1. F⁻ attack on a Si(OH)F2-OSiH3 cluster representing SiO2 with Si–O bond rupture in aqueous medium, explicit solvation by 2 further H2O, 1 mol dm⁻³ etchant, by an associative mechanism: PBE0-D3(BJ)/SMD//B3LYP-D4 (remark: this method missed its lab check) Gibbs free energy barrier at 25 °C (largest rise from the reactants or any preceding minimum) 72.0 kJ mol⁻¹, log10 of the pseudo-first-order Eyring rate constant per bond in s⁻¹ at 25 °C and 1 mol/L etchant 0.2
2. the aqueous cleavage of the Si-O bond of SiF3-OSi(CH3)3 (a cluster model of a silylated oxide or low-k film) by H3PO4, 3 further explicit waters, etchant at 1 mol/L, associative path: PBE0-D3(BJ)/SMD//B3LYP-D4 (remark: this method missed its lab check) Gibbs free energy barrier at 25 °C (largest rise from the reactants or any preceding minimum) 55.6 kJ mol⁻¹, log10 of the pseudo-first-order Eyring rate constant per bond in s⁻¹ at 25 °C and 1 mol/L etchant 3.1